{"compound": "gas-phase dissociative electron attachment e⁻ + ZrCl3(NEtMe) → ZrCl2(NEtMe)⁻ + Cl", "method": "ωB97M-V//ωB97X-D3(BJ)", "remark": "not checked against measurements", "E_th (thermochemical, 0 K) [eV]": 4.20}
{"compound": "bare NiSi (010) substrate (Pnma axes, b < a, c)", "system": "Si atom (in SiH2; bonded to 2 H, and to 2 Ni of the surface; one of 2 alike) of reacted Si2H6 (split into H4Si2 (on Ni) and 2 × H (on Si)), at a coverage of 0.89/nm²", "method": "r2SCAN+rVV10", "remark": "the thin slab distorts; the surface is metastable, as it has a lower form; other products may be lower", "d(Si–H) [angstrom]": 1.49, "shortest Si–Ni bond length to the surface [angstrom]": 2.26, "longest adsorbate–surface Si–Ni bond [angstrom]": 2.34, "vertical position with respect to the top non-H surface atom prior to adsorption [angstrom]": 2.0}
{"compound": "monoclinic HfO2", "space_group": "P2_1/c", "system": "Ir interstitial defect, N↑ − N↓ equivalent to 1 μB at q = 0 and 0 μB at q = -1, higher-lying local minimum at q = -1", "method": "HSE06", "remark": "one charge is never the lowest (negative U); such energies were too low in their lab check", "vertical PL energy, conduction band electron captured by the defect at q = 0 [eV]": 0.35, "E_abs for electron photoemission to the conduction band from q = -1 (vertical) [eV]": 3.00}
{"compound": "amorphous In-Zn-O with In:Zn = 5:1", "system": "In atom (bonded to 5 O; to 6 O without the defect; 2.96 Å from the defect) at an O vacancy holding one H (charge +1; as H on metal; the missing O was bonded to 4 In; nearest metals In at 2.0 Å, In at 2.2 Å, In at 2.8 Å, In at 3.0 Å and In at 3.6 Å)", "method": "LAK on r2SCAN geometries", "remark": "such values missed their lab check, which had only other elements; a learned potential made the glass; the sign means little, as η is near 1", "¹¹⁵In NQCC (C_Q) [MHz]": 370}
{"compound": "CoSi2", "space_group": "Fm-3m", "system": "(100) surface, outer planes as cut: Si2/Co/Si2/Co at depths of 0.0/1.3/2.7/4.0 Å", "method": "RPBE//rev-vdW-DF2", "remark": "not checked against measurements", "work function φ [eV]": 4.68, "expt.": "CoSi2 (Fm-3m): work function = 4.4 eV (approximate mid-value of reported values)"}
{"compound": "wurtzite GaN", "space_group": "P6_3mc", "system": "Ti interstitial defect, total magnetization (μB): 0 for q = +4, 1 for q = +3", "method": "HSE06", "remark": "an unsure charge correction; such energies were too low in their lab check", "vertical PL energy, conduction band electron captured by the defect at q = +4 [eV]": 1.76, "E_abs for electron photoemission to the conduction band from q = +3 (vertical) [eV]": 3.19, "Franck-Condon photoionization energy for hole release from charge +4 [eV]": 1.45}
{"compound": "Si_Ti in the TiN(001)/a-HfO2/TiN(001) stack with 5.2 excess O per nm²", "system": "0.9 angstrom from the electrode's outer atomic plane at interface no. 1, bonding partners 5 N and 1 O, 8.6×10¹³ per square centimetre", "method": "PBEsol", "remark": "one site in one model; the defect moves or rebonds away from this site; includes another atom's leaving its site", "QTAIM atomic charge of Si [e]": 3.11}
{"compound": "MoSi2", "space_group": "I4/mmm", "system": "Na impurity, rich conditions defined by equilibrium with the elemental solids or by vacancy formation energies falling to zero, other intermetallic or compound phases disregarded", "method": "PBEsol on r2SCAN geometries", "remark": "the same calculation in r2SCAN missed its lab check; may not be converged with the cell's size; this route is in doubt", "activation energy for Si-vacancy-mediated diffusion at equilibrium under Mo-rich conditions, referenced to the most stable site [eV]": 2.73, "activation energy for Si-vacancy-mediated diffusion at equilibrium under Si-rich conditions, referenced to the most stable site [eV]": 4.26}